Compound & Space group & Case & Functional & Result \\
\hline
Hf7C5Bi4 & P-3m1, No. 164 & (0001) slab, slab: large & RPBE & Ead of O using RPBE 2.64 eV \\
rhodium indium aluminum telluride (Rh3In5AlTe) & Fmm2, No. 42 & (010) slab & RPBE & Ead of O using RPBE 0.66 eV; RPBE-calculated adsorption energy E_ads for CO -1.60 eV; difference in adsorption energy (O minus CO) calculated with the RPBE functional 2.26 eV \\
Y6N5F & C2/m & (131) surface & RPBE & Ead of O using RPBE -1.34 eV \\
Fe2Ga intermetallic & I4/mmm, No. 139 & (110) slab, slab: large & RPBE & Ead of O using RPBE -0.03 eV \\